Simulation summary

We ran rev-vdW-DF2 on the decomposition step of surface-bound cyclic C(CH$_{2}$CH$_{3}$)(O)CCHCHCH to cyclic C(CH$_{2}$CH$_{3}$)(O)CCCHCH plus adsorbed H on Ru(10$\bar{1}$5) (remark: not checked against measurements) and found that its ΔE$_{rxn}$ (species adsorbed separately) is -0.21 eV. When NH$_{2}$N* → NH$_{2}$* + N* on Rh(211) is calculated with RPBE//rev-vdW-DF2 (remark: not checked against measurements), the ΔE$_{rxn}$ (species adsorbed separately) is -1.57 eV. We ran r²SCAN+rVV10//rev-vdW-DF2 on CHCHCHCCCHO* → CCHCHCCCHO* + H* on Ir(211) (remark: not checked against measurements) and found that its ΔE$_{rxn}$ (species adsorbed separately) is -0.50 eV. We ran rev-vdW-DF2//r²SCAN+rVV10 on the etch step (*O)2SiF(OH) + HF(g) + NH3(g) → (*O)2SiF2 + H2O(g) + NH3(g) (HF replacing OH, with NH3 as the proton's relay) on α-quartz SiO$_{2}$(0001) with a silanol number of 9.7 OH/nm² (all geminal) (A$_{cell}$ = 1.44 nm²) (remark: not checked against measurements) and found that its reaction energy from separated reactants to separated products is 0.12 eV, its reaction energy before product desorption (relative to isolated reactants) is -0.65 eV and its total desorption energy of the two gaseous products is 0.77 eV. When the reaction cyclo[CH2CH2CHCHCH]* → CpH* + H* on Si-terminated NiSi2(111) is calculated with r²SCAN+rVV10//rev-vdW-DF2 (remark: not checked against measurements), the ΔE$_{rxn}$ (species adsorbed separately) is 0.09 eV. When the reaction PH* → P* + H* (decomposition of an adsorbed fragment; the group's H moves to a surface Si atom that is two bonds from its site) bridging the two atoms of one dimer (Si and Si) on otherwise uncovered Si$_{0.5}$Ge$_{0.5}$(001)-2×1, commensurate with the silicon lattice at −2.0% strain (in-plane supercell area 2.36 nm²) is calculated with rev-vdW-DF2//r²SCAN+rVV10 (remark: not checked against measurements; one random arrangement of the alloy; the path was followed in a higher electronic state), the energy change of the reaction is 0.07 eV. We ran optB88-vdW//r²SCAN+rVV10 on the reaction [C5H7O2]* + MoCl5 → Cl* + [C5H7O2]MoCl4* at a full inhibitor layer of acetylacetone (enol) (bound by Hacac → C5H7O2* + ½ H2; 3.3 per nm²) on clean Mo(110) surface (in-plane cell area 1.54 nm²) (remark: not checked against measurements) and found that its final-state energy with products adsorbed, relative to reactants at infinite separation is -1.53 eV. We ran PBE0-D3(BJ) on r²SCAN+rVV10 geometries on the reaction La-O + H2O → La-OH + H-O of one molecule with one La-O bond in amorphous La2Si2O7 (at one 2.75 Å bond picked for a low transition state, with the attacked La bonded to 8 O, and the leaving O to 1 Si and 2 La at angles of 92° and 98° to the bond) (remark: the same calculation in r2SCAN+rVV10 missed its lab check on reaction energies; a learned potential made the glass; other bonds change too; the search is unsure in glasses with a metal; the attacked bond doesn't fully break; the product is barely a minimum) and found that its net reaction energy E$_{rxn}$ (reference: molecule in vacuum and empty glass matrix, negative values favorable) is -0.64 eV. We ran optB88-vdW//rev-vdW-DF2 on the reaction SiI3N(C(CH3)(NCH(CH3)2))(CH(CH3)2)* → iPr-amd* + SiI3* on Ni/Si-terminated NiSi(111) (iPr-amd: N,N'-diisopropylacetamidinate) (remark: not checked against measurements; a lower, chelated state may have been missed) and found that its ΔE$_{rxn}$ (species adsorbed separately) is -2.42 eV. When the reaction Ru(EtCp)2 → C14H17Ru* + H* (by C-H scission; Ru(EtCp)2 = bis(ethylcyclopentadienyl)ruthenium) at a full inhibitor layer of benzenethiol (bound by PhSH → C6H5S* + ½ H2; 5.4 per nm²), less one molecule per cell, on clean Cu(111) surface (in-plane cell area 1.48 nm²) is calculated with optB88-vdW//r²SCAN+rVV10 (remark: not checked against measurements; the inhibitors move aside, over an unknown barrier), the final-state energy with products adsorbed, relative to reactants at infinite separation is 1.98 eV. We ran RPBE//r²SCAN+rVV10 on the reaction O-H* + butanal → O-(butanal·H)* on TiN(111) with a full monolayer of O at the next-layer N lattice sites and 1/3 ML H bonded to O (in-plane cell area 0.93 nm²) (remark: not checked against measurements) and found that its reaction energy from the separated reactants to the adsorbed products, with the surface annealed is 0.38 eV. We ran rev-vdW-DF2 on the reaction RhH(PF$_{3}$)$_{4}$* + H* → Rh(PF$_{3}$)$_{4}$* + H$_{2}$* on the Al/Rh-terminated RhAl(110) surface (remark: this method puts whole depositions too far uphill) and found that its ΔE$_{rxn}$ (species adsorbed separately) is -0.96 eV. We ran RPBE//rev-vdW-DF2 on loss of one H atom from adsorbed CHCC to the surface, forming CCC* and H*, on Si-terminated NbSi$_{2}$(10$\bar{1}$2) (remark: not checked against measurements; the surface itself rearranges) and found that its ΔE$_{rxn}$ (species adsorbed separately) is 0.27 eV. When the reaction Ti(CH3)2* + H* → Ti(CH3)* + CH4* on Si-terminated C49-TiSi2(021) (axes a < c < b) is calculated with rev-vdW-DF2 (remark: this method puts whole depositions too far uphill; a bond is so stretched that an adsorbate may be little more than its pieces), the ΔE$_{rxn}$ (species adsorbed separately) is -0.11 eV. When the reaction Co(CO)* → Co* + CO* on Co/Si-terminated CoSi(100) precovered with 9.4 SiCl per nm² (slab cell with a surface area of 1.17 nm²) is calculated with RPBE//rev-vdW-DF2 (remark: this method puts whole depositions too far uphill; the layer rearranges into a higher form than its reference, and a lower one may exist), the ΔE$_{rxn}$ (species adsorbed separately) is 0.33 eV. We ran HSE06-D3(BJ)//r²SCAN+rVV10 on the reaction O-H* + Hf(MeCp)2Me2 → O-Hf(MeCp)Me2* + MeCpH (Hf(MeCp)2Me2 = dimethylbis(methylcyclopentadienyl)hafnium) at a full inhibitor layer of butanethiol (bound by BuSH + OH* → C4H9S* + H2O; 3.3 per nm²), less one molecule per cell, on amorphous HfO$_{2}$ with 6.7 OH per 100 Å² of surface (in-plane cell area 1.19 nm²) (remark: not checked against measurements; one patch of a glass that a learned potential made) and found that its final-state energy with products adsorbed, relative to reactants at infinite separation is -1.08 eV. When the etch step (*N)2SiF2 + MeOH(g) → (*N)SiF2(OCH3) + *NH (MeOH breaking the Si-N back bond; once the site has reacted with 1 HF; the site also has a dative bond to *NH2) on β-Si$_{3}$N$_{4}$(0001) slab capped with 6.0 NH$_{2}$/nm² and 6.0 NH/nm² (A$_{cell}$ = 1.50 nm²) is calculated with HSE06-D3(BJ)//r²SCAN+rVV10 with a ωB97M-V cluster correction (remark: not checked against measurements; other bonds change too), the ΔE (separated reactants → product) is -1.04 eV. When the reaction CHOH* → COH* + H* on Si-terminated TaSi2(10-12) is calculated with r²SCAN+rVV10//rev-vdW-DF2 (remark: not checked against measurements; the surface itself rearranges), the ΔE$_{rxn}$ (species adsorbed separately) is 0.01 eV. When CH$_{3}$C(CH$_{2}$)N* → CH$_{3}$C(CH)N* + H* on Ni(111) is calculated with RPBE//rev-vdW-DF2 (remark: not checked against measurements), the ΔE$_{rxn}$ (species adsorbed separately) is 0.09 eV. When loss of one H atom from adsorbed CH$_{3}$NC to the surface, forming CH$_{2}$NC* and H*, on Si-terminated Mo$_{5}$Si$_{3}$(110) is calculated with rev-vdW-DF2 (remark: not checked against measurements), the ΔE$_{rxn}$ (species adsorbed separately) is 0.05 eV. When the reaction CHCHCHCHCH* + O* → CHCHCHCHC* + OH* on W(110) is calculated with r²SCAN+rVV10//rev-vdW-DF2 (remark: not checked against measurements), the ΔE$_{rxn}$ (species adsorbed separately) is 0.73 eV. We ran optB88-vdW//rev-vdW-DF2 on hydrogen transfer from adsorbed SiH$_{2}$Cl$_{2}$ to the Si-terminated TiSi(210) surface (b < c < a setting) to form adsorbed SiHCl$_{2}$ (remark: not checked against measurements) and found that its ΔE$_{rxn}$ (species adsorbed separately) is -0.20 eV. We ran rev-vdW-DF2 on the reaction Ta(N(CH3)2)2* → Ta(CH3NCH2)(N(CH3)2)* + H* on N-terminated ε-TaN(10-11) (remark: this method puts whole depositions too far uphill) and found that its ΔE$_{rxn}$ (species adsorbed separately) is -0.95 eV. When the reaction H* + H* → H2(g) (recombinative desorption; both atoms leave one Si atom) with both atoms from the first of two neighbouring top atoms that aren't dimerised (SiH-H and GeH-H) on H-covered Si(001)-2×1 (2.36 nm² cell) is calculated with HSE06-D3(BJ)//r²SCAN+rVV10 (remark: not checked against measurements), the ΔE$_{rxn}$ (separated products) is 1.63 eV and the surface reaction energy excluding product desorption is 1.77 eV.